First-principles data

HSE predicts that Ca4Ti3O10 [I4/mmm] (constrained to the Ca4Zr3O10 lattice) has a calculated band gap of 3.02 eV.
r2SCAN+D3(BJ) gives TiTeSe2 [Pm] (remark: doubtful: the average over energy may be far from the value at the Fermi level itself, and can even change the other way) a density of states within about 0.2 eV of the Fermi energy of 0.166 states/eV per atom.
LDA predicts that AuGe4 [Ccce] has a formation energy from the elements of 0.09 eV per atom.
r²SCAN gives AgAu2InBi2 [P-4m2] (constrained to the AgAu2InSb2 lattice) a density of states within about 0.2 eV of the Fermi energy of 0.336 states/eV per atom.
r²SCAN predicts that Ru7In3 [C2/m] has a density of states within about 0.2 eV of the Fermi energy of 0.923 states/eV per atom.
GGA-PBEsol gives Sc4RuCo3 [P4/mmm] an atomic volume of 14.9 Å^3/atom.
r²SCAN gives NiRhTe [F-43m] a density of states within about 0.2 eV of the Fermi energy of 1.046 states/eV per atom, a mean carrier speed at the Fermi energy of 3.951 10⁵ m/s, an elastic stiffness c11 of 139.5 GPa, an elastic stiffness c12 of 144.6 GPa and an elastic stiffness c44 of -5.23 GPa.
r²SCAN predicts that Ta7Cr6 [R-3m] has a formation energy from the elements of 0.09 eV per atom.
HSE predicts that NaSr3Pd [I4mm] has an elastic stiffness c33 of 16.86 GPa, an elastic stiffness c44 of 6.06 GPa, a polycrystalline Poisson's ratio ν (Hill average) of 0.269, a polycrystalline longitudinal sound velocity of 2.857 km s⁻¹, an aggregate shear-wave velocity VS of 1.606 km s⁻¹ and a Debye temperature derived from elastic moduli of 150.3 K.
r²SCAN gives SrIn3 [Pm-3m] (remark: without LO-TO splitting) a highest Γ-point phonon frequency of 140 cm⁻¹.
SOGGA11 predicts that Lu2Pd5B4 [Fmmm] has an atomic volume of 13.9 Å^3/atom.
r²SCAN gives BaZnCd6 [P4/mmm] an atomic volume of 25.7 Å^3/atom.